Simulation summary

## carbon [Fd-3m], substitutional bromine, net charge +1 e
r²SCAN + T-matrix results
remark: not checked against measurements
resonant frequency of phonon–defect scattering: 7.6 THz

## amorphous InGaZnO4, In atom (bonded to 6 O; 3.04 Å from the defect) at interstitial H (charge +1; as a hydroxyl; nearest metals Zn at 2.3 Å, Ga at 2.4 Å, Zn at 2.8 Å, In at 3.0 Å and Ga at 3.1 Å)
r²SCAN results
remark: not checked against measurements; a learned potential made the glass; the structure isn't a minimum in HSE06; includes a lasting rearrangement of the glass; without the cell's charged background, about 0.2 eV higher per unit of positive charge; with the core hole its sign may differ
initial-state ΔBE(In 1s) vs. the In mean in the defect-free film: -0.30 eV
initial-state ΔBE(In 1s) vs. the same atom without the defect: 0.09 eV

## cod adsorbed on Pt(111), cod: 1,5-cyclooctadiene
r²SCAN+rVV10//rev-vdW-DF2 results
remark: the same calculation in rev-vdW-DF2 missed its lab check on binding energies
ΔG_ads (harmonic approximation, 200 °C, 10 Pa): -1.25 eV
ΔG_ads (harmonic approximation, 300 °C, 10 Pa): -0.94 eV
ΔG_ads (harmonic approximation, 400 °C, 10 Pa): -0.63 eV

## α-cristobalite SiO2(101) with 4.9 single silanols per nm², reaction O-Ru(EtCp)* + O3 → O-Ru(EtCpO3)* (oxidant's insertion; following O-H* + Ru(EtCp)(dmpd) → O-Ru(EtCp)* + Hdmpd; the grafted Ru is bonded to one O and one OH of the surface; dmpd = 2,4-dimethylpentadienyl), 1.63 nm² cell
transition-state theory on HSE06-D3(BJ)//r²SCAN+rVV10 results
remark: not checked against measurements; a spin crossing wasn't calculated; its electronic state is in doubt; one determinant describes ozone poorly; the surface has already gained unpaired spins
log10[k(100 °C)/s⁻¹], starting from the adsorbed state: 1.4
log10[k(200 °C)/s⁻¹], starting from the adsorbed state: 3.9
log10[k(300 °C)/s⁻¹], starting from the adsorbed state: 5.5
log10[k(400 °C)/s⁻¹], starting from the adsorbed state: 6.7

## Si(110) bearing one H per top Si atom, following adsorption of 3.2 HF per nm², simulation cell with a 1.25 nm² cross-section parallel to the surface
r²SCAN+rVV10 results
remark: a rebuilt layer, which a real surface needn't reach; from a provisional projection
ICOHP(H-Si), mean for added H bonded to 1 Si: -6.18 eV
mean ICOBI per H–Si bond, added H with 1 Si neighbours: 0.93

## aqueous equilibrium [MoO3(OH)]⁻ + C3H6O3 ⇌ [MoO2(C3H4O3)(OH)(H2O)]⁻, ligand, in any protonation state: L-lactate
r²SCAN-D4/SMD//B3LYP-D4 with 12 explicit outer waters results
remark: not checked against measurements, and ωB97M-V/SMD's mean absolute error on binding constants is 1.8 log units
logarithm of the equilibrium constant (log_10 K) at 25 °C: 3.1

## free-standing (100) slab of polar orthorhombic (Pca21) Hf0.5Zr0.5O2 with 4 cation layers, both faces modified, each with 2 × (2 F replacing one O) per 26 Å² cell, Hf and Zr occupying alternate planes, polar along c
r²SCAN+rVV10 results
remark: not checked against measurements
separation of cation layers 1 and 2 (layer 1 at the face with positive polarization charge): 2.645 Å
separation of cation layers 2 and 3 (layer 1 at the face with positive polarization charge): 2.623 Å
separation of cation layers 3 and 4 (layer 1 at the face with positive polarization charge): 2.651 Å

## breaking of the Hf-O bond by aqueous F⁻ in hafnium silicate modeled as the cluster HfF3-OSi(OH)3, 3 extra explicit H2O, [etchant] = 1 M, incoming ligand coordinates to the metal first
ωB97M-V/SMD//B3LYP-D4 results
remark: this method missed its lab check; rough, as its top isn't a saddle; the metal has fewer neighbors than in many solids, so may react far more easily than its film; the metal may hold too few waters; ωB97M-V's barriers on metals are below measured ones; forms with a further bridge, which can be much lower, were left out
Gibbs free energy barrier at 25 °C (largest rise from the reactants or any preceding minimum): 60.2 kJ/mol
log10(k_Eyring/s⁻¹) per bond at 25 °C with 1 mol/L etchant: 2.2

## bare Cu(111), reaction Ru(tmm)(CO)3 → Ru(tmm)(CO)2* + CO* (Ru(tmm)(CO)3 = tricarbonyl(trimethylenemethane)ruthenium) at a full inhibitor layer of 1,3-dimethylimidazol-2-ylidene (bound by IMe → C5H7N2* + ½ H2; 3.4 per nm²), less one molecule per cell,, 1.48 nm² cell, gas at 10 Pa
transition-state theory on rev-vdW-DF2//r²SCAN+rVV10 results
remark: not checked against measurements; the inhibitors move aside, over an unknown barrier; with estimated vibrations
Arrhenius E_a of the reaction from the adsorbed state at 250 °C: 1.22 eV
log10 of the rate constant from the adsorbed state in s⁻¹ at 250 °C: 1.3
log10 of the reverse rate constant in s⁻¹ at 250 °C: 7.1
log₁₀ of the forward reaction rate per surface site (s⁻¹) at 250 °C, back reaction ignored: -9.2

## the gas-phase dissociative ionization e⁻ + AlMe(OMe) → AlMe⁺ + OCH3 + 2 e⁻
r²SCAN-D4//ωB97X-D3(BJ) results
remark: not checked against measurements
thermodynamic threshold energy at 0 K: 11.04 eV

## Mo(110) with adsorbed SiHCl
optB88-vdW//rev-vdW-DF2 results
remark: the same calculation in rev-vdW-DF2 missed its lab check
E_f [SiH4(g)/HCl(g)/H2(g) reference]: -2.58 eV

## w-Al0.75Sc0.25N with 12.5% Zr and 4.17% compensating vacancies on the cation sublattice, fully relaxed, single Al28Sc12Zr6N48 SQS
r²SCAN+rVV10 results
average Born effective charge of Al perpendicular to the c axis: 2.68 e
average Born effective charge of Al, ∥ c: 2.82 e
average Born effective charge of Zr perpendicular to the c axis: 3.94 e
average Born effective charge of Zr, ∥ c: 4.51 e
average Born effective charge of Sc perpendicular to the c axis: 3.07 e
average Born effective charge of Sc, ∥ c: 3.40 e

## SiH3OH* ⟶ SiH3* + OH* dissociation on the mixed Ru/Si-terminated (110) facet of RuSi (CsCl type)
optB88-vdW//rev-vdW-DF2 results
remark: the same calculation in rev-vdW-DF2 missed its lab check; it probably has a faster way to split
activation energy from the adsorbed reactant: 0.84 eV
TS energy vs. gas-phase reactant: -0.72 eV

## amorphous indium gallium zinc oxide with an atomic ratio of In:Ga:Zn = 2:3:1, O vacancy (charge +1; the missing O was bonded to 3 In; nearest metals In at 2.0 Å, In at 2.1 Å, In at 2.5 Å, Zn at 3.4 Å and Ga at 3.5 Å)
r²SCAN results
remark: not checked against measurements; a learned potential made the glass; this form is never the stable one in HSE06
standard deviation σ of the entire In, Ga and H hyperfine pattern in ESR: 280.6 mT
second-moment width √M_2 of the full In, Ga and H ESR hyperfine envelope omitting the nucleus with the largest share of M_2: 98.0 mT
fractional spin participation ratio in a supercell of approximately 170 atoms: 0.055

## gaseous dimethyl sulfide (Me2S), S atom (bonded to 2 C), isolated molecule
PBEsol ΔSCF on r²SCAN+rVV10 geometries results
E_B(S 2p3/2) (E_vac = 0, calibrated to one experimental line): 169.01 eV
S 2p3/2 BE shift from S with 2 bonded H neighbors in H2S vapor: -1.19 eV

## SiH2CH3 adsorbed on Si-terminated TiSi2(111) (Strukturbericht C54)
rev-vdW-DF2 results
net Bader charge of the adsorbate: -0.01 e
work function change upon adsorption at one adsorbate per 1.36 nm²: -0.34 eV
maximum harmonic vibrational wavenumber of the adsorbate: 3026 cm⁻¹